DFT results

compound; space group; case; functional; remark; result
TiVWMn; #216; -; HSE06; -; density of states within about 0.4 eV of the Fermi level 0.951 states/eV per atom
SrPtGa3; #107; Zn_Pt, substituted fraction x = 1/5; r2SCAN+SOC; -; density of states within about 0.4 eV of the Fermi level 0.384 states/eV per atom
Pt5Ag7; #6; -; HSE12s; -; density of states within about 0.4 eV of the Fermi level 0.319 states/eV per atom
AgGa2Al3; #12; -; PBEsol; doubtful; density of states within about 0.4 eV of the Fermi level 0.385 states/eV per atom
PtNiCuAl3; #156; Ag_Cu, substituted fraction x = 1/6; PBEsol; -; density of states within about 0.4 eV of the Fermi level 0.273 states/eV per atom
NbSn2Se3S3; #8; -; rVV10; -; "density of states within about 0.4 eV of the Fermi level 0.294 states/eV per atom; energy of mixing from NbSn2S6 and NbSn2Se6 in the C2/m structure -12.79 meV/atom"
Hf6ZrN7; C2/m; -; PBEsol; -; density of states within about 0.4 eV of the Fermi level 0.306 states/eV per atom
TaWRu6; P4/mmm; -; r²SCAN; -; density of states within about 0.4 eV of the Fermi level 0.976 states/eV per atom
Ti5Si3; P63/mcm; C substituting for Si, 1 in 12; MS-B86bl; -; density of states within about 0.4 eV of the Fermi level 0.657 states/eV per atom
fluorite-type CoSi2; #225; Mo_Co, substituted fraction x = 1/8; r²SCAN; -; density of states within about 0.4 eV of the Fermi level 0.260 states/eV per atom
VMoPt4Si6; #6; -; HSEsol; -; density of states within about 0.4 eV of the Fermi level 0.164 states/eV per atom
TaNb7AsP7; P2; neutral Ta-on-Nb antisite (site 1 of 5), 32-atom cell; HSE12s; -; density of states within about 0.4 eV of the Fermi level 0.157 states/eV per atom
NbIr3; #221; Cd_Ir, substituted fraction x = 1/24; optPBE-vdW; -; density of states within about 0.4 eV of the Fermi level 0.488 states/eV per atom
AgSn2TeSe3; #166; -; LDA; -; density of states within about 0.4 eV of the Fermi level 0.420 states/eV per atom
La4BiAs2; P21/m; Pb substituting for As, 1 in 8; HISS; -; density of states within about 0.4 eV of the Fermi level 0.598 states/eV per atom
MgIrGe; P4/nmm; -; r²SCAN; -; density of states within about 0.4 eV of the Fermi level 0.360 states/eV per atom
TiPtSi; #186; Zn_Pt, substituted fraction x = 1/12; optB88-vdW; -; density of states within about 0.4 eV of the Fermi level 0.471 states/eV per atom
Ti2Te3; R-3; -; LDA; -; density of states within about 0.4 eV of the Fermi level 0.828 states/eV per atom
Cu6Zn5Ge; P2/m; Co substituting for Cu (next to 4 Cu, 2 Ge and 6 Zn), 1 in 12; BEEF-vdW; doubtful: the cells may differ in a second way, such as a distortion that only some of them made, so their differences needn't come from the stated change; density of states within about 0.4 eV of the Fermi level 0.303 states/eV per atom
PtCu2Al; #12; -; HSE03; -; density of states within about 0.4 eV of the Fermi level 0.247 states/eV per atom
ZrW4O12; #139; Ta_W, substituted fraction x = 1/8; r²SCAN; -; density of states within about 0.4 eV of the Fermi level 0.255 states/eV per atom
MoPd6Zn; #123; Nb_Mo, substituted fraction x = 1/4; GAM; -; density of states within about 0.4 eV of the Fermi level 0.644 states/eV per atom
Fe2Co3Ge; P-3m1; -; PBEsol; -; "density of states within about 0.4 eV of the Fermi level 0.968 states/eV per atom; spin polarisation near the Fermi level -60.47 %; shear modulus (Hill average) 88.45 GPa; Young's modulus (Hill average) 233.0 GPa; elastic constant C11 365.4 GPa; elastic constant C12 149.7 GPa"
MgLa2Zn; #123; -; r²SCAN; -; density of states within about 0.4 eV of the Fermi level 0.901 states/eV per atom
NbMoSSe3; #25; Se_S (q = 0), 24 atoms per supercell; MGGAC; -; density of states within about 0.4 eV of the Fermi level 0.433 states/eV per atom
WP2; C2/m; neutral P vacancy (6-fold site), 36-atom cell; HSE06; -; density of states within about 0.4 eV of the Fermi level 0.334 states/eV per atom
Sc3Zn2Ga; #123; H_i (q = 0), 24 atoms per supercell; WC; -; density of states within about 0.4 eV of the Fermi level 0.669 states/eV per atom
TaVMo8Si6; #5; v_Si (q = 0) (next to 8 Mo and 2 Si), 32 atoms per supercell; MS-B86bl; -; density of states within about 0.4 eV of the Fermi level 0.647 states/eV per atom
Mo2Cr; #164; Re_Mo, substituted fraction x = 1/18; PBEsol; doubtful; density of states within about 0.4 eV of the Fermi level 0.803 states/eV per atom
Y5C; #166; -; PBEsol; -; density of states within about 0.4 eV of the Fermi level 1.165 states/eV per atom
Ba2TaRuO6; #123; V_O (q = 0) (next to 1 Ru and 1 Ta), 30 atoms per supercell; r²SCAN; -; "density of states within about 0.4 eV of the Fermi level 0.134 states/eV per atom; spin polarisation near the Fermi level 54.76 %; net spin moment of the cell 1 μB; largest spin moment on one atom 1.108 μB"
MgIrP; #62; Al_Mg, substituted fraction x = 1/8; rMS-RPBEl; -; density of states within about 0.4 eV of the Fermi level 0.323 states/eV per atom